Simulation summary

Calculations on a C atom (in C3H9Si; bonded to 3 H and Si; one of 3 alike) of reacted SiMe3Cl (split into C3H9Si (on O) and Cl (with no bond to the surface)) on amorphous Ta2O5 surface at a coverage of 4.7 OH per nm² (coverage 0.79 per nm²) with r2SCAN ΔSCF on r2SCAN+rVV10 geometries (remark: not checked against measurements; one small patch, and a learned potential made the glass; the surface is metastable, as it has a lower form; other products may be lower) yield a ΔEB(C 1s) relative to C bound to one Si and 3 H in gaseous (CH3)3SiCl of -1.95 eV, a C 1s ΔEi, initial-state part, relative to C bonded to 3 H and Si in gaseous TMCS of -0.93 eV and a final-state contribution to the C 1s core-level shift vs. C bonded to 3 H and Si in gas-phase SiMe3Cl of -1.02 eV. With PBEsol ΔSCF on r2SCAN+rVV10 geometries, we obtain for a C atom (in C8H13Pt; bonded to 3 H and Pt; C-Pt 2.05 Å) of the adsorbed product of the step Pt(MeCp)Me3 → Pt(MeCp)Me2* + Me* on pristine Rh(111) (coverage 1.01 per nm²) (remark: not checked against measurements; the product may have lower forms; a charge-transfer final state, so the main line may lie higher) a C 1s XPS chemical shift vs. C bonded to 3 H and Pt in gas-phase (MeCp)PtMe3 (adsorbate-free surface work function added) of -0.67 eV. With PBEsol ΔSCF on r2SCAN geometries, we obtain for the As_Si–P_Si pair in 4H-silicon carbide (4H polytype, charge 0, on the Si site with 4 C at 1.88 to 1.89 Å and the Si site with 4 C at 1.89 to 1.90 Å, atom: C with 1 P at 1.67 Å and 2 Si at 1.83 Å, 1.7 Å from the defect) (remark: such values missed their lab check) a carbon 1s core-electron binding energy minus its value at the same site in the defect-free lattice of -0.80 eV and a C 1s core-level binding energy shift relative to the average over C sites in the perfect crystal of -0.83 eV. Calculations on a C atom (in C6H18N3Si; bonded to 3 H and N; one of 6 alike) of the adsorbed product of the step O-H* + SiH(NMe2)3 → O-Si(NMe2)3* + H2 on OH-terminated α-cristobalite SiO2(101) bearing 4.9 single Si–OH groups per square nanometer (coverage 0.61 per nm²) with r2SCAN ΔSCF on r2SCAN+rVV10 geometries (remark: not checked against measurements; the product may have lower forms) yield a C 1s XPS chemical shift vs. gas-phase SiH[N(CH3)2]3 (C bonded to 3 H and N) of 0.05 eV. Calculations on a C atom (bonded to 3 H and C) of intact adsorbed EtOH on amorphous Si3N4 surface bearing 4.3 F nm⁻² and 4.3 NH nm⁻² (coverage 0.86 per nm²) with HSE06 ΔSCF on r2SCAN+rVV10 geometries (remark: not checked against measurements; one small patch, and a learned potential made the glass; the surface is metastable, as it has a lower form) yield a core-level C 1s binding-energy shift relative to C bonded to 3 H and C in gaseous EtOH of 0.05 eV. Calculations on a C atom (bonded to 2 H and 2 C; C-C 1.51 to 1.52 Å) of intact adsorbed BuSH on pristine W(110) (coverage 0.88 per nm²) with RPBE ΔSCF on r2SCAN+rVV10 geometries (remark: not checked against measurements; at best metastable, as a reacted form is lower) yield a core-level C 1s binding-energy shift (relative to C bonded to 2 H and 2 C in gaseous BuSH, 1.52 and 1.53 Å from its heavy neighbours, after adding the adsorbate-free surface's work function) of -0.98 eV. With HSE06 ΔSCF, we obtain for a C atom (bonded to 1 F at 1.39 Å and 3 C at 1.55 to 1.64 Å; bonded to the added F; 1.0 Å into the 4H-SiC from the interface at the Si face (0001) of 4H-SiC) at a regular C-C bond with added 2 F (charge 0; 0.4 Å into the 4H-SiC from the interface at the Si face (0001) of 4H-SiC) in a stack of SiO2 on the polar faces of 4H-SiC (model 4) (remark: atoms' shifts narrowly missed their lab check; one small model of the interface; a bond of the stack has broken; the named bond stays whole, and another breaks) a XPS binding-energy shift of C 1s from the same atom's defect-free value of 1.89 eV. Calculations on a C atom (bonded to 3 H and C; one of 8 alike) of intact adsorbed Ti(OiPr)4 on bare Ir(111) (coverage 0.63 per nm²) with PBEsol ΔSCF on r2SCAN+rVV10 geometries (remark: not checked against measurements) yield a core-level C 1s binding-energy shift (relative to C bonded to 3 H and C in gaseous Ti(OiPr)4, after adding the adsorbate-free surface's work function) of 0.13 eV. With all-electron r2SCAN ΔSCF on r2SCAN+rVV10 geometries, we obtain for a C atom (bonded to 3 H and Bi; one of 3 alike) of gaseous trimethylbismuth (BiMe3) (isolated molecule) (remark: its lab check passed, but lacked some of these elements) a C 1s chemical shift referenced to the carbon atom bonded to 4 H in the free CH4 molecule of -1.35 eV. With CCSD(T) with a fixed core hole on r2SCAN+rVV10 geometries, we obtain for a C atom (bonded to 3 H and N) of gaseous ethylmethylamine (HNEtMe) (isolated molecule) a C 1s chemical shift referenced to the carbon atom bonded to 4 H in the free CH4 molecule of 0.50 eV. Calculations on a C atom (in C5H5; bonded to H and 2 C, and to Si of the surface; one of 2 alike) of the adsorbed product of the step MgCp2 → Mg(C5H5)* + C5H5* on bare Si(100), with buckled dimers (p(2×2)) (coverage 0.85 per nm²) with r2SCAN ΔSCF on r2SCAN+rVV10 geometries (remark: not checked against measurements; the product may have lower forms; less sure, as electrons probably drifted into a level that the hole pulls down) yield a C 1s BE shift from Cp2Mg vapor (reference atom: C bonded to H, 2 C and Mg) of 0.05 eV and a final-state relaxation contribution to the C 1s core-level binding-energy shift vs. gaseous MgCp2 (C bonded to H, 2 C and Mg) of -2.08 eV. Calculations on a C atom (bonded to 3 H and Al; one of 3 alike) of intact adsorbed AlMe3 on OH/H-terminated AlN(10-10) (one OH on each top-layer Al, one H on each top-layer N) (coverage 1.08 per nm²) with r2SCAN ΔSCF on r2SCAN+rVV10 geometries (remark: not checked against measurements; the surface is metastable, as it has a lower form) yield a C 1s core-level shift with respect to C bound to 3 H and Al in gaseous TMA of -1.97 eV, an initial-state contribution to the C 1s core-level shift relative to C bonded to 3 H and Al in gas-phase AlMe3 of -0.86 eV and a C 1s core-level shift, final-state (screening) term, referenced to C bound to 3 H and Al in gaseous Al(CH3)3 of -1.11 eV. With PBEsol ΔSCF on r2SCAN+rVV10 geometries, we obtain for a C atom (in C2H6Al; bonded to 3 H and Al, and to Ga of the surface) of reacted AlMe3 (split into C2H6Al (on Ga and O) and CH3 (on Ga)) on adsorbate-free β-Ga2O3(010) (coverage 0.73 per nm²) (remark: not checked against measurements; the surface is metastable, as it has a lower form; other products may be lower) a C 1s core-level shift with respect to C bound to 3 H and Al in gaseous TMA of 1.14 eV. With PBEsol ΔSCF on r2SCAN+rVV10 geometries, we obtain for a C atom (in C2H6N; bonded to 3 H and N; one of 2 alike) of the adsorbed product of the step Zr(NMe2)4 → Zr(NMe2)3* + NMe2* on pristine monoclinic HfO2(-111) (coverage 0.76 per nm²) (remark: not checked against measurements; the product may have lower forms) a ΔEB C 1s relative to Zr(NMe2)4 in the gas phase, C with 3 H and N neighbours, averaged over 8 atoms of -0.95 eV. Calculations on a C atom (in C2H6N; bonded to 3 H and N; one of 2 alike) of reacted Sn(NMe2)4 (split into C6H18N3Sn (on Ta) and C2H6N (on Ta)) on bare cubic TaN(100), distorted (coverage 0.65 per nm²) with PBEsol ΔSCF on r2SCAN+rVV10 geometries (remark: not checked against measurements; the thin slab distorts; the surface is metastable, as it has a lower form; the slab is probably too thin, so it may be 0.4 eV off; other products may be lower) yield a Fermi-referenced carbon 1s binding energy plus the adsorbate-free surface's work function, minus the 1s binding energy of carbon bonded to 3 H and N in gaseous Sn(NMe2)4 of -1.62 eV. With PBEsol ΔSCF on r2SCAN+rVV10 geometries, we obtain for a C atom (in C6H16HfN2; bonded to 3 H and C; C-C 1.53 Å) of the adsorbed product of the step O-H* + O-Hf(NEtMe)3* → (O)2Hf(NEtMe)2* + HNEtMe (earlier: Hf(NEtMe)4 binds at O-H and loses NEtMe as HNEtMe) on OH-terminated m-ZrO2(001) (7.5 bridging OH nm⁻²) (coverage 0.93 per nm²) (remark: not checked against measurements; the product may have lower forms) a C 1s BE shift referenced to C attached to 3 H and one C in TEMAHf vapor of -0.74 eV. Calculations on a C atom (bonded to 3 H and N; one of 6 alike) of intact adsorbed SiMe(NMe2)3 on bare Cu(111) (coverage 1.14 per nm²) with RPBE ΔSCF on r2SCAN+rVV10 geometries (remark: not checked against measurements; the hole is probably overscreened in this small cell) yield a core-level C 1s binding-energy shift (relative to C bonded to 3 H and N in gaseous SiMe(NMe2)3, after adding the adsorbate-free surface's work function) of -0.52 eV. With RPBE ΔSCF on r2SCAN+rVV10 geometries, we obtain for a C atom (bonded to 2 H, N and C; C-N 1.46 Å, C-C 1.53 Å; one of 3 alike) of intact adsorbed Hf(NEtMe)4 on Ru(0001)-(2×2) with 0.25 ML of O in hcp sites (coverage 0.57 per nm²) (remark: not checked against measurements; the hole is probably overscreened in this small cell; a charge-transfer final state, so the main line may lie higher) a core-level C 1s binding-energy shift (relative to C bonded to 2 H, N and C in gaseous Hf(NEtMe)4, after adding the adsorbate-free surface's work function) of 0.40 eV. Calculations on a C atom (in C9H15Pt; bonded to 2 H and C, and to Pt of the surface) of the adsorbed product of the step Pt(MeCp)Me3 → C9H15Pt* + H* (Pt(MeCp)Me3 dissociates at a C-H bond of the ring's methyl) on bare Pt(111) (coverage 0.94 per nm²) with PBEsol ΔSCF on r2SCAN+rVV10 geometries (remark: not checked against measurements; the program warned about the relaxation's electronic state; the product may have lower forms) yield a core-level C 1s binding-energy shift (relative to C bonded to H, 2 C and Pt in gaseous Pt(MeCp)Me3, C-C 1.43 Å, C-Pt 2.33 Å, after adding the adsorbate-free surface's work function) of -0.36 eV. With PBEsol ΔSCF on r2SCAN+rVV10 geometries, we obtain for a C atom (in C2H6Al; bonded to 3 H and Al) of the adsorbed product of the step AlMe3 → AlMe2* + Me* on bare Pd(111) (coverage 0.95 per nm²) (remark: not checked against measurements; the product may have lower forms) a vacuum-referenced C 1s BE shift (adsorbate-free substrate's work function added) from the vapor-phase AlMe3 value for C with bonds to 3 H and Al of -0.83 eV. Calculations on a C atom (bonded to 2 H and 2 C; one of 2 alike) of intact adsorbed BuOH on bare, unpassivated (100) TiN (coverage 0.86 per nm²) with PBEsol ΔSCF on r2SCAN+rVV10 geometries (remark: not checked against measurements; the hole is probably overscreened in this small cell) yield a core-level C 1s binding-energy shift (relative to C bonded to 2 H and 2 C in gaseous BuOH, a mean over 2 such atoms, after adding the adsorbate-free surface's work function) of -1.25 eV. With RPBE ΔSCF on r2SCAN+rVV10 geometries, we obtain for a C atom (bonded to H and 2 C) of intact adsorbed Ru(EtCp)2 on bare NiSi(010), in the setting Pnma, whose b is the shortest axis (coverage 0.44 per nm²) (remark: not checked against measurements; the thin slab distorts; the surface is metastable, as it has a lower form; partly dissociated, with a bond stretched by over 18%) a carbon 1s core-electron binding energy plus the adsorbate-free surface's work function, relative to C bonded to H, 2 C and Ru in gas-phase bis(ethylcyclopentadienyl)ruthenium(II) (1.43, 1.43 and 2.18 Å from its heavy neighbours) of -1.19 eV. With PBEsol ΔSCF on r2SCAN+rVV10 geometries, we obtain for a C atom (in C5H7O2; bonded to H and 2 C) of reacted acetylacetone (enol) (split into C5H7O2 (on Ti) and H (on O)) on bare rutile TiO2(110) (coverage 0.87 per nm²) (remark: not checked against measurements; other products may be lower) a C 1s core-level shift with respect to the C bound to H and 2 C atoms in gaseous Hacac of -0.12 eV. Calculations on the As_Ga–C_As pair in zinc-blende gallium arsenide (space group F-43m) (charge +1, atom: C with 1 As at 2.01 Å and 3 Ga at 2.12 Å, part of the defect) with PBEsol ΔSCF on r2SCAN geometries (remark: such values missed their lab check; one k-point can split like atoms by about 0.3 eV; less sure, as charge may have moved towards the hole) yield a ΔEB(C 1s) relative to C_As (q = -1) of 1.19 eV.